Simulation summary

Fr2NiHF3 (space group Fmm2)
functional: PBEsol
mixing energy relative to Fr2NiH4 and Fr2NiF4 in the I4/mmm structure: -28.02 meV/atom

Fr2NiH3F (space group Fmm2)
functional: r2SCAN
mixing energy relative to Fr2NiH4 and Fr2NiF4 in the I4/mmm structure: -17.70 meV/atom